First-principles data

Q: What does RPBE give for Cl diffusion along the Σ19 (116)[1-10] symmetric tilt grain boundary in bcc Mo (remark: the same calculation in r2SCAN missed its lab check)?
A: The energy penalty for substitutional occupancy by Cl relative to its most stable state there is 0.90 eV and the energy of the Cl interstitial/interstitialcy relative to the lowest-energy Cl configuration there is 0.00 eV.